Within PBEsol, orthorhombic CoRu₃Ni₃ (Imm2) is found to have a formation energy of 0.1 eV/atom.

monoclinic In₂Te (C2/m) was studied in PBEsol, where its formation energy equals -0.2 eV/atom. As measured, In2Te (phase not stated) has a formation enthalpy of -19 kcal/mol (298 K).

Within vdW-DF-C09, trigonal HfZr₃Re₈ (P3m1) (remark: doubtful: it includes the strain energy of another functional's geometry) is found to have a formation energy of -0.4 eV/atom.

Within PBEsol+D3(BJ), monoclinic InAl₃P₂Sb₂ (C2) (remark: doubtful: it includes the strain energy of another functional's geometry) is found to have a formation energy of -0.2 eV/atom.